{"compound": "intermetallic Ti₆IrPd", "space_group": "No. 200", "method": "DFT-LDA", "electronic density of states near the Fermi level (within about 0.2 eV) [states/eV per atom]": 1.445}
{"compound": "intermetallic Sc₃VRu₄", "space_group": "No. 166", "system": "+1.5% equibiaxial strain in (0001), other strain components zero", "method": "r2SCAN meta-GGA", "electronic density of states near the Fermi level (within about 0.2 eV) [states/eV per atom]": 0.558, "strain energy per atom [meV per atom]": 8.107, "mean biaxial stress (tension positive) [GPa]": 5.557}
{"compound": "Hg₂Pb₂SnSe₅ (mercury lead tin selenide)", "space_group": "No. 139", "system": "4 GPa", "method": "HLE17", "electronic density of states near the Fermi level (within about 0.2 eV) [states/eV per atom]": 0.189}
{"compound": "intermetallic Sc₂NiCu₂", "space_group": "No. 139", "method": "vdW-DF3-opt2", "electronic density of states near the Fermi level (within about 0.2 eV) [states/eV per atom]": 0.510}
{"compound": "NiAgCu6", "space_group": "Pmm2", "system": "+2% biaxial strain in the (010) plane, other dimensions held", "method": "DFT (PBEsol)", "electronic density of states near the Fermi level (within about 0.2 eV) [states/eV per atom]": 0.412, "strain energy per atom [meV per atom]": 10.88, "mean biaxial stress (tension positive) [GPa]": 6.878}
{"compound": "FeCo₃Ge (iron cobalt germanide)", "space_group": "No. 63", "system": "4 GPa", "method": "r2SCAN meta-GGA", "electronic density of states near the Fermi level (within about 0.2 eV) [states/eV per atom]": 0.527, "electron spin polarization in an energy window around EF [%]": -37.46, "largest single-site spin moment (m_max) [μ_B]": 3.026}
{"compound": "V₅Se₄ (vanadium selenide)", "space_group": "No. 87", "method": "r2SCAN meta-GGA", "electronic density of states near the Fermi level (within about 0.2 eV) [states/eV per atom]": 0.696}
{"compound": "Ta₂Si (tantalum silicide)", "space_group": "No. 140", "system": "uniaxial strain ε = +1.6% along [100]", "method": "DFT (PBEsol)", "electronic density of states near the Fermi level (within about 0.2 eV) [states/eV per atom]": 0.558, "strain energy per atom [meV per atom]": 2.841, "uniaxial stress σ (positive in tension) [GPa]": 3.744}
{"compound": "B2 AlPd", "system": "uniaxial strain ε = -0.5% along [111]", "method": "HISS", "electronic density of states near the Fermi level (within about 0.2 eV) [states/eV per atom]": 0.243, "mean Fermi speed [10⁵ m/s]": 13.44, "strain energy per atom [meV per atom]": 0.184, "uniaxial stress σ (positive in tension) [GPa]": -0.851}
{"compound": "intermetallic Cu₃HgZn", "space_group": "No. 15", "method": "DFT (PBEsol)", "electronic density of states near the Fermi level (within about 0.2 eV) [states/eV per atom]": 0.273}
{"compound": "ScPtCuTl", "space_group": "F-43m", "method": "DFT-LDA", "electronic density of states near the Fermi level (within about 0.2 eV) [states/eV per atom]": 0.503, "mean Fermi speed [10⁵ m/s]": 5.738}
{"compound": "intermetallic PdNi₃Au₃In₃", "space_group": "No. 156", "method": "revTPSS", "remark": "doubtful: the average over energy may be far from the value at the Fermi level itself, and can even change the other way", "electronic density of states near the Fermi level (within about 0.2 eV) [states/eV per atom]": 0.519}
{"compound": "intermetallic Rh₂NiAl₄", "space_group": "No. 166", "system": "-4.5% (0001) biaxial strain", "method": "HSE06 hybrid DFT", "electronic density of states near the Fermi level (within about 0.2 eV) [states/eV per atom]": 0.206, "strain energy per atom [meV per atom]": 61.63, "mean biaxial stress (tension positive) [GPa]": -15.54}
{"compound": "intermetallic Fe₄Ir₂GaSn", "space_group": "No. 115", "system": "cell parameters taken from Fe₄Ir₂GaGe", "method": "LAK", "electronic density of states near the Fermi level (within about 0.2 eV) [states/eV per atom]": 0.536, "electron spin polarization in an energy window around EF [%]": -42.35, "largest single-site spin moment (m_max) [μ_B]": 3.086}
{"compound": "La2FeScSe6", "space_group": "Fm-3m", "system": "at 2 GPa", "method": "r2SCAN meta-GGA", "electronic density of states near the Fermi level (within about 0.2 eV) [states/eV per atom]": 0.542, "electron spin polarization in an energy window around EF [%]": -88.75, "largest single-site spin moment (m_max) [μ_B]": 0.964}
{"compound": "Hf6MoCu", "space_group": "Pmmm", "system": "on the lattice of Ti6MoCu", "method": "r2SCAN+SOC", "electronic density of states near the Fermi level (within about 0.2 eV) [states/eV per atom]": 0.789}